Simulation summary

With r2SCAN on r2SCAN+rVV10 geometries, we obtain for a surface N atom (bonded to 2 H and Si, and to F of the adsorbate; donating an H bond to F; level with the adsorbate-free surface's top heavy atom) beside reacted ClF3 (split into ClF2 (with no bond to the surface) and F (on N)) on β-Si3N4(0001) surface with 6.0 NH2 and 6.0 NH groups per nm² (surface coverage 0.67 nm⁻²) (remark: other products may be lower; less sure, as electrons probably drifted into a level that the hole pulls down) a N Bader charge (core-hole state, incl. hole charge) of -0.90 e.